DFT results

rev-vdW-DF2 predicts that Si-terminated hexagonal MoSi2(10-11) with adsorbed CH3C (remark: this method missed its lab check) has a reaction energy of formation from gaseous CH4 and gaseous H2 of 1.63 eV.
PBEsol on rescaled r2SCAN geometries predicts that a freestanding (110) thin film (t = 0.73 nm) of Au (Fm-3m) (5 atomic layers, 300 K, current along [1-10]) (remark: not checked against measurements) has a G_ball/W (ΔE_F = -0.2 eV) of 8.93 G₀/nm, a G_ball/W (ΔE_F = -0.1 eV) of 9.06 G₀/nm, a G_ball/W (ΔE_F = +0.1 eV) of 9.17 G₀/nm and a G_ball/W (ΔE_F = +0.2 eV) of 9.13 G₀/nm.
rev-vdW-DF2 gives CH3 adsorbed on Al-terminated θ-CuAl2(001) precovered with 2.2 acac per nm² (1.83 nm² cell, acac: acetylacetonate) (remark: the surface itself rearranges; the layer rearranges into a higher form than its reference, and a lower one may exist; the layer has a lower arrangement that the search missed) a minimum adsorbate–surface C–Al distance of 2.00 Å and a C–H bond length in the adsorbate of 1.10 Å.
optB88-vdW//rev-vdW-DF2 predicts that the H-transfer step from adsorbed W(OH)F4 to the W(110) surface, W(OH)F4* → WOF4* + H* (remark: the same calculation in rev-vdW-DF2 missed its lab check) has a transition-state energy relative to the adsorbed reactant of 0.73 eV.
r2SCAN on HSE06 geometries gives Al on Ga's site next to interstitial N in wurtzite GaN (P63mc) (charge +1, spin 1, about Cs symmetry, nucleus: Ga with 4 N at 1.90 to 1.98 Å, 2.68 Å from the atom with the most spin) a C_Q(⁶⁹Ga) of 45.5 MHz and a Voronoi spin population of the atom of 0.032 electrons.
LAK on r2SCAN geometries predicts that an In atom (bonded to 6 O at 2.14 to 2.43 Å) in a-In–Ga–Zn–O with cation ratio In:Ga:Zn = 10:1:1 (defect-free, quenched sample 2) (remark: such values missed their lab check, which had only other elements; a learned potential made the glass; the sign means little, as η is near 1) has an indium-115 quadrupolar coupling C_Q of 185 MHz.
HSE06 on r2SCAN geometries gives an In atom (bonded to 6 O; 3.01 Å from the defect) at interstitial H (charge -1; as H on metal; nearest metals Zn at 1.6 Å, Ga at 1.9 Å, Zn at 2.3 Å, Ga at 2.8 Å and Ga at 3.0 Å) in a-In–Ga–Zn–O with cation ratio In:Ga:Zn = 2:3:1 (remark: such values missed their lab check, which had only other elements; a learned potential made the glass; usually not the lowest form at this charge) an indium-115 quadrupolar coupling C_Q of 119 MHz.
scalar-relativistic MP2 gives an isolated system of one neutral ruthenium atom and one neutral tungsten atom (lowest electronic state found, spin-unrestricted) (remark: unlike r2SCAN's) a twice the total spin projection (2S_z) at 1.5 Å of 0.00, a twice the total spin projection (2S_z) at 1.6 Å of 0.00 and a twice the total spin projection (2S_z) at 1.8 Å of 0.00.
PBEsol on r2SCAN geometries predicts that Al on W's site (in the electrode's outer plane; nearest its centre are Al at 0.0 Å, O at 1.9 Å and W at 2.7 Å) in a stack of W(110)/a-Al2O3/W(110) (+6.2 O/nm²) (remark: atoms' shifts narrowly missed their lab check; one small model of the interface; the stack has a lower, rebuilt form; includes a wider rearrangement of the stack) has a defect-induced O 1s BE shift in the initial-state approximation (one atom, 1.9 Å from the defect center) of -0.19 eV, a defect-induced W 4f BE shift without final-state effects (mean of 2 atoms 2.7 Å from the defect center, lower signed value of the 2 site types there) of -0.11 eV, an initial-state ΔBE(W 4f) due to the defect (single atom, higher ΔBE of 2 site types 2.7 Å from defect center) of -0.03 eV, a defect-induced W 4f BE shift without final-state effects (mean of 2 atoms 2.8 Å from the defect center, lower signed value of the 2 site types there) of -0.09 eV, an initial-state ΔBE(W 4f) due to the defect (single atom, higher ΔBE of 2 site types 2.8 Å from defect center) of 0.23 eV and a defect-induced Al 2p BE shift in the initial-state approximation (one atom, 3.1 Å from the defect center) of -0.53 eV.
r2SCAN ΔSCF on r2SCAN+rVV10 geometries predicts that a C atom (in a molecule with no bond to the surface; bonded to 2 H, N and C) of intact adsorbed (3-aminopropyl)triethoxysilane on SiO2 (amorphous, Si-CH3 coverage 4.1 nm⁻²) (coverage 0.69 per nm²) (remark: not checked against measurements; one small patch, and a learned potential made the glass) has a core-level C 1s binding-energy shift (relative to C bonded to 2 H, N and C in gaseous APTES) of -0.99 eV, an initial-state part of the C 1s shift (relative to C bonded to 2 H, N and C in gaseous APTES) of -0.17 eV and a final-state (screening) part of the C 1s shift (relative to C bonded to 2 H, N and C in gaseous APTES) of -0.82 eV.
r2SCAN+rVV10 gives a free-standing (110) film of 8 cation layers cut from polar orthorhombic (Pca21) HfO2 (polar axis c, with 4 H2O taken up on each face per 36 Å² cell) (remark: not checked against measurements) a mean QTAIM charge of the cations in cation plane 1 from the surface (top and bottom averaged) of 2.68 e, a mean QTAIM charge of the cations in cation plane 2 from the surface (top and bottom averaged) of 2.66 e, a mean QTAIM charge of the cations in cation plane 3 from the surface (top and bottom averaged) of 2.66 e and a mean QTAIM charge of the cations in cation plane 4 from the surface (top and bottom averaged) of 2.66 e.
RPBE//r2SCAN+rVV10 predicts that the reaction MoCp2H2 → MoH(C5H5)2* + H* (MoCp2H2 = bis(cyclopentadienyl)dihydridomolybdenum) on Ru(0001) (clean surface) (1.01 nm² cell) (remark: not checked against measurements; a structure isn't fully relaxed) has a reaction energy before product desorption, relative to the separated reactants of -0.19 eV.
LDA predicts that Be-doped rock-salt MgO (2 Be replacing Mg in 16 formula units) (one quasi-random cell, (001) film at +1% biaxial strain, space group P1, pseudocubic axes a ≤ b) (remark: not checked against measurements) has an a-axis lattice constant of 4.177 Å, a b-axis length of 4.185 Å, a c-axis lattice constant of 4.110 Å, a V/f.u. of 17.96 Å3 and a maximum absolute deviation of the lattice angles α, β, γ from 90° of 0.6 deg.
r2SCAN+rVV10//rev-vdW-DF2 predicts that TaNCl3/ε-TaN(10-11) (N-terminated surface) (remark: the same calculation in rev-vdW-DF2 missed its lab check) has a formation energy referenced to solid Ta and gas-phase HCl, NH3 and H2 of -7.67 eV.
PBE0-D3(BJ)//ωB97X-D3(BJ) predicts that gaseous MoO2Br2 (name: dibromodioxomolybdenum) (remark: not checked against measurements) has an ionisation energy (vertical) of 11.01 eV, an adiabatic IE of 10.89 eV, a vertical electron affinity of 2.11 eV, an adiabatic electron affinity E_ea of 2.69 eV and a vertical detachment energy (VDE) of the anion of 3.12 eV.
r2SCAN gives an O atom (bonded to 2 In and 2 Zn; 3.09 Å from the defect) at interstitial H (charge -1; as H on metal; nearest metals Zn at 1.7 Å, Zn at 1.8 Å, In at 2.2 Å, Zn at 3.3 Å and Zn at 3.3 Å) in amorphous In-Zn oxide (In:Zn = 1:1) (remark: such values missed their lab check; a learned potential made the glass; usually not the lowest form at this charge; includes a lasting rearrangement of the glass) a ¹⁷O quadrupolar coupling constant C_Q of 3.25 MHz and a quadrupolar asymmetry parameter η_Q of 0.89.
r2SCAN gives Ni diffusion along the Σ5 (310)[001] symmetric tilt grain boundary in fcc Al (remark: this method missed its lab check) an activation energy for migration of the Ni–vacancy pair on Al sites along [001] of 0.97 eV, an activation energy for migration of the Ni–vacancy pair on Al sites along [1-30] of 1.27 eV, an E_m(Ni_i) along [001], interstitial or interstitialcy of 1.01 eV and an E_m(Ni_i) along [1-30], interstitial or interstitialcy of 1.62 eV.
ωB97M-V//ωB97X-D3(BJ) gives gas-phase P-atom loss from the P(NH2)⁺ cation to form NH2⁺ (remark: not checked against measurements) a dissociation energy (T = 0 K) of 6.96 eV.
r2SCAN on r2SCAN+rVV10 geometries gives one H2O molecule in TiO2 in non-crystalline form (at one cell's lowest site, centred 2.18 Å from the nearest atom of the undisturbed glass, closest contact H to O 1.60 Å) (remark: not checked against measurements; a learned potential made the glass; for the intact gas, which may also react with the glass) a solution energy E_sol (gas-phase reference, negative = bound) of -0.29 eV.
LAK on r2SCAN geometries gives an In atom (bonded to 6 O; to 5 O without the defect; 2.63 Å from the defect) at interstitial H (charge -1; as a hydroxyl; nearest metals Zn at 2.4 Å, In at 2.6 Å, In at 2.7 Å, In at 2.7 Å and In at 2.8 Å) in a-In–Ga–Zn–O with cation ratio In:Ga:Zn = 5:1:3 (remark: such values missed their lab check, which had only other elements; a learned potential made the glass; it may ionize in a larger cell; metals trap two of the electrons, and in HSE06 such forms are almost never as stable as charge +1) an indium-115 quadrupolar coupling C_Q of 121 MHz.
rev-vdW-DF2//r2SCAN+rVV10 predicts that the reaction O-H* + Ta(NMe2)5 → O-Ta(NMe2)4* + HNMe2 (first ligand exchange) on hydroxylated α-Al2O3(0001), with 15.3 bridging OH per nm² (1.37 nm² cell) (remark: r2SCAN+rVV10 missed its lab check on barriers) has an activation barrier relative to the adsorbed state of 1.34 eV, a transition-state energy relative to the separated reactants of 0.59 eV and a reverse barrier from the adsorbed products of 0.13 eV.
ωB97M-V/SMD//B3LYP-D4 gives the transition state in the aqueous cleavage of the Ge-Ge bond of GeH3-GeH3 (a cluster model of germanium) by HF (3 further explicit waters, etchant at 1 mol/L, direct path with no adduct; at this point: Ge-F forms, Ge-Ge breaks and 4 H transfers) a Wiberg bond order between the central Ge and the leaving Ge of 0.09, an IAO charge on the central Ge atom of 0.83 e, a leaving Ge atom charge (IAO) of -0.23 e and a Ge-F WBO (bond being formed) of 0.54.
r2SCAN gives GaAs (space group F-43m) doped with 8.1×10²⁰ cm⁻³ Te occupying 3.7% of the As sublattice (periodic array of neutral dopants, at the undoped r2SCAN lattice) (remark: not checked against measurements; rough, as the carriers share unlike valleys) a calculated strain-induced band-gap shift (dopant lattice strain only) of -0.137 eV.
ωB97X-D3(BJ) predicts that gaseous SiCl3(OH)⁻ (doublet, anion of: trichloro(hydroxy)silane) has a shortest distance from the central silicon atom to a ligand chlorine atom of 2.126 Å, a max. central atom-ligand distance d(Si-Cl) of 2.336 Å, a Si–O distance of 1.668 Å, a minimum bond angle θ(Cl–Si–Cl) of 97 deg, a maximum Cl–Si–Cl valence angle of 160 deg and a minimum bond angle θ(Cl–Si–O) of 92 deg.